Calculated properties

When an O atom (bonded to 2 Ga and 2 Zn; to 1 Ga and 2 Zn without the defect; 3.44 Å from the defect) at an O vacancy holding one H (charge -1; as H on metal; the missing O was bonded to 2 In and 1 Ga; nearest metals In at 1.4 Å, In at 2.1 Å, Ga at 2.7 Å, Ga at 3.2 Å and Zn at 3.2 Å) in low-density non-crystalline InGaZnO₄ (mass density 5.53 g/cm³) is calculated with r2SCAN meta-GGA (remark: not checked against measurements; a learned potential made the glass; it may ionize in a larger cell; metals trap two of the electrons, and in HSE06 such forms are almost never as stable as charge +1; without the cell's charged background, about 0.2 eV higher per unit of positive charge; with the core hole its sign may differ), the initial-state O 1s binding energy relative to the average for oxygen in the defect-free film is -0.40 eV and the defect-induced initial-state shift in the O 1s binding energy of the same atom is 0.41 eV.
When an O atom (in Cl2MoO; bonded to Mo, and to 2 Co of the surface) of reacted MoOCl4 (split into Cl2MoO (on Co) and 2 × Cl (on Co)) on bare Co(0001) (coverage 1.19 per nm²) is calculated with RPBE ΔSCF on r²SCAN+rVV10 geometries (remark: not checked against measurements; other products may be lower), the chemical shift of the oxygen 1s binding energy relative to oxygen bonded to molybdenum in MoOCl₄ vapour, corrected by adding the work function of the adsorbate-free surface is -3.45 eV.
When the reaction N-H* + SiMe3(NMe2) → N-SiMe3* + HNMe2 (first ligand exchange) on α-cristobalite SiO₂(101) slab bearing 4.9 NH₂ groups per square nanometer of surface (1.63 nm² cell) is calculated with rev-vdW-DF2//r²SCAN+rVV10 (remark: r2SCAN+rVV10 missed its lab check on barriers; the surface is metastable, as it has a lower form), the forward reaction barrier from the adsorbed state is 1.25 eV, the transition-state energy relative to the separated reactants is 0.67 eV, the reverse reaction barrier relative to the adsorbed product state is 1.41 eV and the energetic span of the reaction path, desorption included (largest rise from any state to a later one) is 1.25 eV.
We ran r²SCAN+rVV10 on the reaction N-H* + HfCp(OMe)3 → N-Hf(C5H5)(OMe)2* + MeOH (HfCp(OMe)3 = (cyclopentadienyl)trimethoxohafnium) on amorphous Si3N4 with 4.3 NH2 and 4.3 NH per nm² (1.16 nm² cell) (remark: one patch of a glass that a learned potential made; the slab has a lower form) and found that its QTAIM charge of the reacting N atom at the transition state is -1.76 e, its QTAIM charge of the reacting H atom at the transition state is 0.57 e, its QTAIM charge of the reacting Hf atom at the transition state is 2.55 e and its QTAIM charge of the reacting O atom at the transition state is -1.23 e.
When an F atom (in C4HF6; bonded to C; F-C 1.34 Å; one of 4 alike) of reacted hexafluorobutadiene (turned into C4HF6 (with H from the slab, on Ru)) on Ru(0001) slab with H adatoms in threefold fcc sites at full monolayer coverage (coverage 0.99 per nm²) is calculated with PBEsol ΔSCF on r²SCAN+rVV10 geometries (remark: its lab check passed, but had no case like this; other products may be lower), the F 1s core-electron binding energy (CEBE) from E_F on a scale anchored to one measured line is 686.99 eV.
We ran PBEsol + Boltzmann transport with a constant mean free path on Al₂NiSc (Cmcm) (r2SCAN structure, axes a < c < b) (remark: the same calculation in r2SCAN missed its lab check; a component's sign depends on the scattering that is assumed; so anisotropic that a polycrystal's value can lie far from the mean) and found that its 295 K ordinary Hall coeff. (low field, B along a, − for electrons, + for holes) is 1.46 ×10⁻¹⁰ m³/C, its ordinary low-field Hall coefficient R_H for B ∥ b at 295 K (negative for electrons) is 3.79 ×10⁻¹⁰ m³/C, its 295 K low-field ordinary Hall coefficient (B along c, electrons negative, holes positive) is 1.64 ×10⁻¹⁰ m³/C and its orientation-averaged normal Hall coefficient at 295 K (low field, negative for n-type conduction) is 2.30 ×10⁻¹⁰ m³/C.
When a free-standing 1.84 nm thick (111) film of cobalt disilicide (CoSi₂) (Fm3̄m) (18 atomic layers, both faces Si-terminated and cut 0.77 Å above the next Co layer, with 8.2 H atoms/nm² adsorbed in an ordered layer on the top face) is calculated with PBEsol on rescaled r²SCAN geometries, the density of states at the Fermi energy per conductor atom is 0.392 states/(eV atom).
We ran r²SCAN ΔSCF on HSE06 geometries on an In atom (bonded to 5 O at 2.05 to 2.17 Å; 2.2 Å from the defect's centre; 1.1 Å into the amorphous In3GaZn2O8 from the interface) at an O vacancy (charge +2; 0.1 Å into the amorphous In3GaZn2O8 from the interface) in a stack of a-Al₂O₃/a-In₃GaZn₂O₈ stack (remark: atoms' shifts narrowly missed their lab check; one small model of the interface; includes a wider rearrangement of the stack; atoms move off their sites) and found that its In 3d binding energy shift relative to the average inside the defect-free amorphous In₃GaZn₂O₈ is 0.34 eV.
When the reaction Si-CH3 + HCl → Si-Cl + CH4 of one molecule with one Si-CH3 bond in porous organosilicate glass (SiCOH) with two methyl groups to three Si (modelled as Si27C18O45H54) (mean over 3 typical bonds) is calculated with PBE0-D3(BJ) on r²SCAN+rVV10 geometries (remark: the same calculation in r2SCAN+rVV10 missed its lab check on reaction energies; the glass is a bond-switching model), the reaction energy (relative to the gas-phase molecule and pristine glass, by-product in the gas phase, negative if exothermic) is -0.97 eV.
We ran transition-state theory on r²SCAN+rVV10 on the reaction [C2H3O2]* + HfCp2Me2 → Me* + [C2H3O2]Hf(C5H5)2Me* (HfCp2Me2 = bis(cyclopentadienyl)dimethylhafnium) at a full inhibitor layer of acetic acid (bound by AcOH → C2H3O2* + ½ H2; 7.4 per nm²), less one molecule per cell, on clean W(110) surface (1.48 nm² cell, gas at 10 Pa) (remark: not checked against measurements; from a constrained structure, not a true saddle; with estimated vibrations) and found that its Arrhenius activation energy at 250 °C, relative to the adsorbed state is 3.56 eV, its log10 A (s⁻¹), reaction from the adsorbed state, 250 °C is 10.0, its log k (base 10, k in s⁻¹) for the surface reaction from the adsorbed state at 250 °C is -24.3 and its decadic logarithm of the reaction probability per incident molecule at 250 °C is -38.5.
When Cr_Zr in monoclinic zirconia (P2₁/c) (net spin 3 μB at charge -1 and 4 μB at charge -2) is calculated with HSE06 hybrid DFT (remark: one vibration describes it poorly; the host also self-traps holes; such values missed their lab check), the PL band width W(0 K) for hole capture by the -2 state is 0.45 eV.
We ran rev-vdW-DF2 on MoO₂* dissociation to MoO* + O* over O-precovered (12.1 nm⁻²), Si-terminated tetragonal MoSi₂(112) (1.24 nm² cell) (remark: this method puts whole depositions too far uphill; the surface itself rearranges; the layer rearranges into a higher form than its reference, and a lower one may exist; an adsorbed atom has sunk below the surface; the layer has a lower arrangement that the search missed; may include a further rebuilding of the surface; the products may have a lower form, or attract) and found that its reaction energy relative to isolated adsorbed species, without coadsorbate interactions is 0.31 eV.
When the gas-phase dissociative ionization e⁻ + Si(SiMe3)Cl2 → SiCl2 + SiMe3⁺ + 2 e⁻ is calculated with ωB97M-V//ωB97X-D3(BJ) (remark: not checked against measurements), the thermochemical onset at 0 K is 7.74 eV.
When thermal ALD of Mo on Mo(110) from MoO2(acac)2, then HI, then H2 (doses: 10 Pa for 2 s then 100 Pa for 10 s then 100 Pa for 10 s, with 5 s purges, acac: acetylacetonate) is calculated with a mean-field microkinetic model on rev-vdW-DF2 (worse than guessing on published processes) (remark: this model missed its lab check; the model has no sink for the precursor's carbon, so any that stays limits growth; no growth of Mo, with solid MoC favoured; that may be false, as this functional puts deposition too far uphill), the net number of Mo atoms deposited per unit area per cycle at 200 °C is 0.00 atoms/nm² and the net number of Mo atoms deposited per unit area per cycle at 300 °C is 0.00 atoms/nm².
When gaseous Ti(OH)⁺ (triplet, cation of: hydroxotitanium) is calculated with ωB97M-V//ωB97X-D3(BJ) (remark: the singlet is spin-contaminated, so the true gap is probably about twice this), the singlet–triplet splitting ΔE_ST (singlet minus triplet, no ZPE) is 0.29 eV.
When a Ga atom (neighbours O at 1.83, 1.87, 1.87 and 1.92 Å; nearest metal In at 2.94 Å; 2.84 Å from the defect) at an O vacancy holding two H (charge +1; as two H on metals; the missing O was bonded to 1 In, 1 Ga and 1 Zn; nearest metals Zn at 1.7 Å, Ga at 2.0 Å, In at 2.3 Å, Ga at 2.8 Å and Zn at 3.6 Å) in amorphous indium gallium zinc oxide with an atomic ratio of In:Ga:Zn = 2:1:1 is calculated with r2SCAN meta-GGA (remark: a learned potential made the glass; the structure isn't a minimum in HSE06; this form is never the stable one in HSE06), the local s spin magnetization inside the PAW sphere is -0.002 electrons, the n_p↑ − n_p↓ within the atomic PAW sphere is -0.002 electrons and the spin-up minus spin-down d occupation in the atom's PAW sphere is 0.001 electrons.